solid Pt(C10H5F7NO)2 (C10H5F7NO has SMILES [O-]C(=Cc1ccccn1)C(F)(F)C(F)(F)C(F)(F)F), molecular crystal, P21/c symmetry, primitive-cell Z = 2, hypothetical structure with the Pd analogue as template; rev-vdW-DF2; mean Pt-O bond length 2.002 angstrom; mean Pt-N bond length 2.039 angstrom; min. intermol. F-H dist. 2.41 angstrom; min. intermol. C-H dist. 2.79 angstrom; shortest intermolecular d(C···C) 3.41 angstrom; min. intermol. Pt-C dist. 3.57 angstrom